DFT results

formula & symmetry & case & theory & remark & result \\
\hline
Si-site Al at the (011) twin boundary in the C54 phase of TiSi$_2$ & - & area per solute 1.13 nm², axis convention a < b < c & RPBE & not checked against measurements; the fracture surfaces are metastable & solute-induced change in the work of separation per solute atom in the Rice-Wang model, lowest-energy site on either fracture surface (negative = embrittling) -0.24 eV \\
MoBr$_3$ on Mo(110) with 5.3 preadsorbed Br atoms per nm² & - & periodic surface cell of 1.12 square nanometres & rev-vdW-DF2 & - & shortest Mo(adsorbate)–Mo(surface) bond length 2.43 Å; shortest Br-Mo distance (adsorbate Br, surface Mo) 2.68 Å; longest molybdenum-bromine bond length in the adsorbate 2.66 Å \\
gas-phase electron-impact ion-pair formation e⁻ + (LiBr)2 → LiBr⁺ + LiBr⁻ + e⁻ & - & - & CCSD(T)//ωB97X-D3(BJ) & not checked against measurements & thermodynamic threshold (T = 0 K) 10.38 eV \\
OH on the TiN(111) surface with a full monolayer of O substituting for the next N layer & - & molecular adsorption, coverage 1.08 nm⁻² & rev-vdW-DF2 & not checked against measurements; an idealized termination; a bond of the surface opens & adsorbate binding energy E$_b$ (more negative = stronger binding) -3.87 eV \\
amorphous InGaZnO4 & - & O atom (neighbours Ga at 1.83 Å (which has 4 O), Zn at 1.89 Å (4 O), Zn at 2.05 Å (5 O)), defect-free, quenched sample 6, 1 eV broadening, energy scale calibrated to ZnO's measured peak & r²SCAN with a full core hole & not checked against measurements; a learned potential made the glass & O K-edge XAS peak cross-section (1st of 2 peaks) 0.95 Mb; O K-edge absorption cross section at the 2nd of 2 peaks 0.89 Mb \\
amorphous In-Zn oxide (In:Zn = 5:1) & - & In atom (bonded to 6 O at 2.07 to 2.42 Å), defect-free, quenched sample 1 & r²SCAN with semicore states & such values missed their lab check, which had only other elements; a learned potential made the glass & C_Q (e²qQ/h) of ¹¹⁵In 212 MHz \\
adsorbed NiF on Ni–Si-terminated NiSi(010) (lattice constants ordered b < a < c) & - & - & rev-vdW-DF2 & this method missed its lab check & energy of formation from Ni(s), HF(g) and H$_2$(g) -0.71 eV \\
SiO$_2$(101) (α-cristobalite, 4.9 single Si-OH/nm²) & - & ordered monolayer of the silanetriol C12H12O3Si (O-H* + R-Si(OH)3 → O-Si(OH)2R* + H2O, R = biphenyl-4-yl), packing density 2.45 molecules/nm², 1 per supercell & optB88-vdW on rev-vdW-DF2 geometries & not checked against measurements; the silanes aren't cross-linked & monolayer formation energy per molecule from the uncoated substrate and the vapor (negative values favorable) -1.73 eV \\
4H-silicon carbide & P6$_3$mc & Cu substituting for Si, Si_h site, net magnetic moment 1 μB when the charge is -2 and 0 μB when it is -3 & HSE06 & such energies were too low in their lab check & vertical PL energy, conduction band electron captured by the defect at q = -2 0.12 eV; optical ionization energy (vertical) for electron detrapping from charge -3 0.64 eV; vertical emission energy for radiative hole capture at charge state -3 2.50 eV; E$_{opt}$ (vertical), hole photoionization to the valence band from charge -2 3.02 eV \\
Si(100)-(2×1):H, one H per surface dimer atom & - & reaction Si-H* + ZrCp(NMe2)3 → Si-Zr(C5H5)(NMe2)2* + HNMe2 (ligand exchange on a hydrogen-ended surface), 1.18 nm² simulation cell & r²SCAN+rVV10 & - & d(H–N) at the TS (bond formed) 1.35 Å; d(Zr–Si) at the TS (bond formed) 4.54 Å; TS bond length of the Si–H bond that is cleaved 1.81 Å; TS bond length of the Zr–N bond that is cleaved 2.20 Å; lower bound on the imaginary frequency of the transition state 975 cm^-1 \\
Zn-Zr co-doped wurtzite AlN with 4.17% Zn and 4.17% Zr on the cation sites & - & no applied stress, one quasirandom Al$_{44}$Zn$_2$Zr$_2$N$_{48}$ supercell, single-domain homogeneous reversal by way of the h-BN-type structure & r²SCAN & not checked against measurements & ΔE$_{sw}$ (switching barrier) 217.8 meV per formula unit; ΔE between final and initial polarization states, E$_{final}$ − E$_{initial}$, with dopants kept on their original sites 2.8 meV per formula unit; P$_{sp}$ (half the switching charge along c) 130.9 μC/cm² \\
bare TiN(100) vs. amorphous SiO$_2$ (4.1 OH nm⁻²) & - & initial uptake of tricarbonyl(trimethylenemethane)ruthenium after the inhibitor benzenethiol (100 Pa; a layer with a one-molecule gap in each cell wherever it stays), under 10 Pa of precursor & transition-state theory on rev-vdW-DF2//r²SCAN+rVV10 (no better than guessing on published processes) & this method missed its lab check on sticking probabilities; first steps on ideal surfaces, not a film's selectivity; one patch of a glass that a learned potential made; the reference surface relaxed to a lower form; the slab has a lower form; this approach missed its lab check on selectivity; uptake on TiN(100) is rough & orders of magnitude in uptake-rate ratio, TiN(100) over SiO$_2$, at 150 °C -4.8 \\
Si$_3$Ge (P-4m2) at a substitutional N doping level of 1.5×10²¹/cm³ (12.5% of Ge positions) & - & ordered alloy, periodic array of neutral dopants, at the undoped r2SCAN lattice, site symmetry m, no spin-orbit coupling & r²SCAN & not checked against measurements; another form is close in energy, and other methods may prefer it & energy shift on doping of the lowest component of the split valence band maximum in the minority-spin channel -0.143 eV; spectral weight of the lowest VBM-derived level (minority spin) 45 %; ΔE$_{VBM}$ (doped − undoped, 2nd-lowest sublevel, minority spin) -0.062 eV; 2nd-lowest E$_v$ sublevel spectral weight (minority spin) 30 % \\
Ge–Ag pair (neutral atoms, isolated) & - & lowest state found, referenced to the free atoms & scalar-relativistic r²SCAN & not checked against measurements & interaction energy at a separation of 0.7 Å 696.2 eV; interaction energy at a separation of 0.8 Å 428.7 eV; interaction energy at a separation of 0.9 Å 270.1 eV; interaction energy at a separation of 1 Å 169.2 eV; interaction energy at a separation of 1.1 Å 104.3 eV; interaction energy at a separation of 1.2 Å 64.43 eV \\
H$_2$SO$_4$-facilitated splitting of the Si–N linkage of Si(NH$_2$)$_2$F-NHSiH$_3$ (a molecular model of silicon nitride) by water in aqueous media & - & extra explicit H2O: 3, etchant: 1 mol/L, preassociated, mechanism: associative & PBE0-D3(BJ)/SMD//B3LYP-D4 & this method missed its lab check & free energy of the adduct INT4 relative to the isolated reactants at 25 °C -63.3 kJ/mol; Gibbs free energy of the fifth transition state (2 H transfers) relative to the separated reactants at 25 °C -52.4 kJ/mol; G(fifth intermediate, adduct) − G(separated reactants) at 25 °C -107.4 kJ/mol; Gibbs energy of the sixth activated complex (Si-O cleavage) minus the summed Gibbs energies of the isolated reactants at 25 °C -41.1 kJ/mol; Gibbs free energy change ΔG from the free reactants to the 6th intermediate (adduct) at 25 °C -57.5 kJ/mol; Gibbs energy of the seventh transition state relative to the separated reactants (Si-O forms, 25 °C) -38.3 kJ/mol \\
ordered Hf$_{0.5}$Zr$_{0.5}$O$_2$ & Pc & S substituting for O, ferroelectric orthorhombic phase with alternating (001) planes of Hf and Zr, q = +2, at the O site neighboring 2 Hf at 2.04–2.13 Å and 1 Zr at 2.17 Å & r²SCAN & - & Q_O (Bader, single atom at r = 1.7 Å from the defect centre) -1.19 e; 2-atom average of the Hf net atomic charge (Bader) at 2.4 Å from the defect center 2.55 e; Q_Zr (Bader, single atom at r = 2.5 Å from the defect centre) 2.60 e; 3-atom average of the O net atomic charge (Bader) at 2.7 Å from the defect center -1.33 e; 2-atom average of the O net atomic charge (Bader) at 2.8 Å from the defect center -1.31 e; Q_O (Bader, single atom at r = 3.0 Å from the defect centre) -1.34 e \\
the reaction SiF3I* → SiF2I* + F* on Co/Si-terminated CoSi(100) & - & - & r²SCAN+rVV10//rev-vdW-DF2 & the same calculation in rev-vdW-DF2 missed its lab check; the path may rise further; only an estimate, as no saddle converged; the slab's lower magnetic state isn't used & activation energy from the adsorbed reactant 0.70 eV; energy of the activated complex relative to the reactant in the gas phase -0.14 eV \\
the gas-phase dissociation MoOBr4⁻ → MoOBr3⁻ + Br & - & - & ωB97M-V//ωB97X-D3(BJ) & not checked against measurements; unsure, as CCSD(T) disagrees & dissociation energy D_0 2.42 eV \\
zinc-blende gallium phosphide & - & In substituting for Ga & HSE06 & - & single stable charge state of the dopant 0.00 e \\
the gas-phase dissociative electron attachment e⁻ + OiPr → iPr⁻ + O & - & parent molecule: isopropoxyl radical & CCSD(T)//ωB97X-D3(BJ) & not checked against measurements & thermodynamic threshold (T = 0 K) 4.09 eV \\
dissociation of RhH$_2$F into RhHF and H in the gas phase & - & - & B2GP-PLYP-D3(BJ)//ωB97X-D3(BJ) & not checked against measurements; a species has a lower, rearranged form & bond dissociation energy D_0 2.72 eV \\
polar orthorhombic (Pca21) ZrO2 with Mg on 3.12% of the cation sites and compensating vacancies on 1.56% of the O sites & - & (111) film at +1% biaxial strain, one quasi-random Zr31MgO63 cell, uniform polarization reversal with oxygen crossing the cation planes, through Pbcm & r²SCAN+rVV10 & - & volume per cation site (TS) 33.75 Å³; calculated electronic band gap (at the transition state) 3.84 eV \\
tetragonal germania & - & P substituting for Ge, charge state +1, free-carrier scattering neglected, defect concentration 1 × 10²⁰ cm⁻³, directionally averaged & r²SCAN + T-matrix and Boltzmann transport & this method missed its lab check on dopants that give free carriers & lattice thermal conductivity κ$_L$ at 300 K in the mass-only approximation for defect scattering 50.6 W m-1 K-1 \\
aqueous SiF$_3$-OSi(OH)$_3$ + OH⁻ reaction (Si–O cleavage, SiO$_2$ cluster model) & - & 3 additional explicit H₂O, etchant at 1 mol L⁻¹, associative reaction path & DLPNO-CCSD(T)/CBS//B3LYP-D4 plus ωB97M-V/SMD solvation & this method missed its lab check & Gibbs free energy of association of the separated reactants into the reactant complex at 25 °C -21.0 kJ/mol; free-energy difference at 25 °C (first intermediate, an adduct, minus separated reactants) -83.4 kJ/mol; ΔG$_{TS2}$ relative to the free reactants (Si-O bond forming, T = 25 °C) -41.5 kJ/mol; G$_{rel}$ of intermediate 2 (adduct, 25 °C, reference: reactants at infinite separation) -47.2 kJ/mol; relative Gibbs energy of transition state 3 (Si-O cleavage and 3 H transfers, separated reactants = 0, 25 °C) 1.2 kJ/mol; Gibbs free energy of the product complex relative to the separated reactants at 25 °C -72.9 kJ/mol \\
Si$_{0.5}$Ge$_{0.5}$(001)/SiO$_2$ interface with Si$_{0.5}$Ge$_{0.5}$ pseudomorphically strained to Si & - & Si dangling bond (backed by two Si and one Ge, a model of the Pb1 centre) near the interface, 1.0 Å into the Si0.5Ge0.5 from interface 1, total charge +1, reaction: Si-H → bare Si + H in a nearby bond & HSE06 & one path at one site in one model; this method missed its lab check & E$_a$,rev 0.60 eV \\
amorphous indium gallium oxide with an atomic In:Ga ratio of 1:2 & - & H atom (of a hydroxyl; nearest O at 0.977 and 1.79 Å; its O has In at 2.09 Å (which has 5 O), In at 2.15 Å (6 O)) at an O vacancy holding two H (charge +2; as one H on metal and a hydroxyl; the missing O was bonded to 1 In and 2 Ga; nearest metals Ga at 1.8 Å, In at 2.1 Å, Ga at 2.2 Å, In at 3.3 Å and Ga at 3.6 Å) & LAK on r²SCAN geometries & such values missed their lab check, which had only other elements; a learned potential made the glass; the structure isn't a minimum in HSE06 & ²H quadrupole coupling C_Q (eQV_zz/h) 0.250 MHz; quadrupolar asymmetry parameter η$_Q$ 0.09 \\
wurtzite Al$_{0.67}$Sc$_{0.33}$N containing 16.7 at.% gallium relative to total cations & - & film orientation (0001), 0% biaxial strain, Al$_{24}$Sc$_{16}$Ga$_8$N$_{48}$ simulation cell, one quasi-random structure & r²SCAN+rVV10 & - & density (ρ) 3.844 g/cc; effective polar phonon frequency (⊥ c) 594 cm^-1; effective polar phonon frequency (∥ c) 485 cm^-1 \\
pre-reactive complex for the protonolysis reaction ScCl$_3$ + HCOOH → Sc(HCOO)Cl$_2$ + HCl in the gas phase & - & 2S+1 = 1 & ωB97X-D3(BJ) & - & Sc–Cl separation for the bond that undergoes scission in the reaction 2.36 Å; Sc-Cl Mayer bond order (bond broken by the reaction) 0.83; H–O separation for the bond that undergoes scission in the reaction 1.00 Å; H-O Mayer bond order (bond broken by the reaction) 0.85; d(Sc–O) for the bond formed by the reaction 2.11 Å; MBO(Sc–O) for the bond formed during the reaction 0.36 \\
bilayer of α-In2Se3 (fourfold side down) on α-In2Se3 (fourfold side up) in AcBbA AbBcA stacking & - & ε$_{xx}$ = ε$_{yy}$ = -1%, atomic planes listed from the bottom, A/B/C for anions and a/b/c for cations & r²SCAN+rVV10 & not checked against measurements; a layer's own planes slip at some shifts, so it may keep its form only by symmetry & relative stacking energy ΔE (reference: AcBbA BcCaB) 86.19 meV per unit cell; perpendicular distance between facing atomic planes of neighbouring layers 3.904 Å \\
gaseous SiH2(OH2) & - & name: aquadihydridosilicon & binary-encounter-Bethe (BEB) theory on Hartree-Fock orbitals with an ωB97M-V threshold & not checked against measurements & total cross section for ionization by electron impact at 10 eV 0.699 Å²; total cross section for ionization by electron impact at 12 eV 1.43 Å²; total cross section for ionization by electron impact at 15 eV 2.57 Å²; total cross section for ionization by electron impact at 20 eV 4.08 Å²; total cross section for ionization by electron impact at 30 eV 6.03 Å²; total cross section for ionization by electron impact at 50 eV 7.19 Å² \\
amorphous gallium zinc oxide with an atomic Ga:Zn ratio of 5:1 & - & Ga atom (bonded to 5 O; 2.56 Å from the defect) at interstitial H (charge +1; as a hydroxyl; nearest metals Ga at 2.4 Å, Ga at 2.6 Å, Ga at 2.6 Å, Ga at 2.8 Å and Ga at 3.4 Å) & r²SCAN & not checked against measurements; a learned potential made the glass; includes a lasting rearrangement of the glass; without the cell's charged background, about 0.2 eV higher per unit of positive charge; with the core hole its sign may differ & initial-state Ga 1s binding energy relative to the average for gallium in the defect-free film 0.11 eV; initial-state Ga 1s core-level binding energy shift relative to the same atom in the defect-free structure 0.09 eV \\
YMgZn & P-62m & r2SCAN structure & r²SCAN + Boltzmann transport with a constant mean free path & this method missed its lab check; so anisotropic that a polycrystal's value can lie far from the mean & ordinary R$_H$ (B ∥ a, B → 0, 295 K) 0.766 ×10⁻¹⁰ m³/C; low-field ordinary Hall coefficient R$_H$ at 295 K for B ∥ c 11.3 ×10⁻¹⁰ m³/C; ordinary Hall effect (OHE) coefficient averaged over orientations at 295 K (weak field, negative for electrons) 4.29 ×10⁻¹⁰ m³/C \\